## ZrPt2Se6 (space group P-3m1)
HSE06+D3(BJ) results
bulk modulus: 60 GPa

## Ti2Pd2GeSi (space group R3m)
DFT-PBEsol results
bulk modulus: 154 GPa